Computed values

Q: What does r²SCAN give for As3La2MnRh4 (space group P-4m2)?
A: The density of electronic states at ε_F is 0.54 per eV per atom.

Q: What does r²SCAN give for CoGa3Sc3Si2 (space group P-62m)?
A: The 450 nm reflectance is 53 %, the 550 nm reflectance is 48 %, the 633 nm reflectance is 51 % and the 650 nm reflectance is 51 %.

Q: What does r²SCAN give for CrRhV6 (space group Cmmm)?
A: The resistivity–mean free path product along the worst axis is 12.2 ×10⁻¹⁶ Ω m².

Q: What does HSE give for Cd3SSe2 (space group Cc)?
A: The theoretical bandgap energy is 1.69 eV.

Q: What does r²SCAN give for Ir2Mg2Zr (space group Cmmm)?
A: The ratio of absorption cross-section to particle volume for a small sphere suspended in water at wavelengths of 400 to 700 nm is 18 μm²/μm³ and the ratio of absorption cross-section to particle volume for a small sphere suspended in water at wavelengths of 700 to 1350 nm is 3.7 μm²/μm³.

Task: estimate the r2SCAN+SOC result for C12H12N2O2 (space group C2/c).
Answer: SOC-induced valence-band spin splitting 0.00 meV, valence-band spin-splitting strength α_v 0.00 eV Å, spin splitting Δ_CB 0.00 meV and spin-splitting strength α in the conduction band 0.00 eV Å

Q: What does r²SCAN give for GaSm3 (space group Pm-3m) (remark: metallic, and in good metals electrons carry most of the heat)?
A: The electronic thermal conductivity LσT at room temperature (Wiedemann–Franz) is 7.1 W/m-K, the bulk-to-shear modulus ratio is 1.77, the longitudinal acoustic velocity is 3.30 km/s, the v_t is 1.87 km/s, the average sound velocity is 2.08 km/s, the Debye temperature is 206 K and the κ_L,min is 0.43 W/m-K.

Q: What does r²SCAN give for TiTcBe4 (space group F-43m)?
A: The V_zz(Ti) is 0.00 ×10²¹ V/m², the V_zz(Tc) is 0.00 ×10²¹ V/m², the V_zz(Be) is 0.27 ×10²¹ V/m², the EFG asymmetry (Be) is 0.00, the unsigned quadrupole coupling constant (QCC) of Be is 0.341 MHz and the position of the highest-frequency peak in the beryllium NQR spectrum is 0.171 MHz.

Q: What does r2SCAN+rVV10 shifted to the HSE06 gap give for CH4BaN6O4 (space group P-1)?
A: The n (λ = 589 nm, E at 18° to a) is 1.56, the refractive index at 589 nm in a direction 33° from the b axis is 1.86 and the n(589 nm) at 26° from c is 2.07.

Task: estimate the r²SCAN result for Al2InY2 (space group Cmmm).
Answer: color coordinate L* 78, CIELAB a* (+ red, − green) 3, b* (CIELAB color) -1 and metric chroma C*_ab 4

Q: What does r2SCAN+rVV10 give for YbCl3 (ytterbium trichloride) (space group P42/mnm)?
A: The magnetic moment per atom is 0.00 μB per atom.

Q: What does r²SCAN give for Ca2Pd5Ga5 (space group Pmmm)?
A: The mean atomic volume is 17.8 Å3/atom.

Task: estimate the r²SCAN result for AsBiPd3 (space group Immm).
Answer: Fermi-level DOS including spin-orbit effects 0.49 per eV per atom

Q: What does r²SCAN give for kappa-phase CoMo4Zr9?
A: The zirconium 4d density of states at the Fermi energy per eV per zirconium atom is 0.77, the molybdenum 4d density of states at the Fermi energy per eV per molybdenum atom is 0.75 and the cobalt 3d density of states at the Fermi energy per eV per cobalt atom is 0.66.

Task: estimate the r²SCAN result for BaBi2Ni2 (space group C2/m).
Answer: plasma frequency ω_p 3.32 eV, square root of the mean-square Fermi velocity 3.75 ×10⁵ m/s, resistivity–mean free path product (ρλ) 17.9 ×10⁻¹⁶ Ω m², smallest intraband plasma frequency 2.70 eV, highest plasma frequency ω_p in any direction 3.61 eV and ρλ along the most favorable axis 15.0 ×10⁻¹⁶ Ω m²

Task: estimate the r²SCAN result for Cu2Ga2Sc (space group Immm).
Answer: modulus of elasticity in shear 55.6 GPa, E 142 GPa, Poisson's ratio σ 0.28, crystallographic density D_x 6.78 g/cm³, bulk modulus of elasticity 103 GPa and universal elastic anisotropy (A_U) 1.2